Computed values

Within PBEsol, LaPd4Ga (space group Cmmm) is found to have a near-Fermi-level density of states (DOS, window half-width ≈ 0.2 eV) of 0.296 states/eV per atom, a G<sub>Hill</sub> of 49.80 GPa, a modulus of elasticity (Hill average) of 133.7 GPa, a Hill-averaged Poisson ratio of 0.343, a longitudinal wave velocity of the polycrystalline aggregate of 4.578 km/s and a v<sub>t</sub> (polycrystal) of 2.239 km/s.
Within HSE06, Ca<sub>3</sub>Cd<sub>2</sub>As<sub>4</sub> (space group C2/m, #12) is found to have a near-Fermi-level density of states (DOS, window half-width ≈ 0.2 eV) of 0.035 states/eV per atom.
Within r²SCAN, Ba<sub>2</sub>CuAg<sub>3</sub>O<sub>4</sub> (space group C2/m, #12) ((001) in-plane biaxial strain of +1.2%) is found to have a lattice parameter along the a axis of 12.05 Å, a lattice constant b of 5.999 Å, a c-axis length of 5.718 Å, a density of 6.608 g/cm³, a mean nearest-neighbour distance of 2.104 Å and a shortest Ba–neighbor distance in the first coordination shell of 2.569 Å.
C<sub>4</sub>H<sub>7</sub>I<sub>2</sub>NS<sub>2</sub> (space group Cc, #9) was studied in r2SCAN+D3(BJ) (remark: doubtful), where its direction-averaged hole mass m<sub>h</sub> (harmonic mean) equals 4.838 m_e.
Tl<sub>2</sub>LiCrH<sub>6</sub> (space group P-3m1, #164) was studied in mTASK, where its direction-averaged hole mass m<sub>h</sub> (harmonic mean) equals 0.690 m_e and its highest spin magnetic moment among all atomic sites equals 3.225 μB.
Within r²SCAN, beta-AgGaO<sub>2</sub> ((100) in-plane biaxial strain of -0.5%) (remark: doubtful) is found to have a direction-averaged hole mass m<sub>h</sub> (harmonic mean) of 5.832 m_e.
Within r²SCAN, TiNb<sub>4</sub> (space group I4/m, #87) (constrained to the TiMo<sub>4</sub> lattice) is found to have a mean nearest-neighbour distance of 2.695 Å and a Nb-site bond length averaged over the 8 nearest neighbours of 2.722 Å.
CuPt (space group Pmma) was studied in TM (remark: doubtful), where its average electron speed at the Fermi level equals 3.386 10⁵ m/s.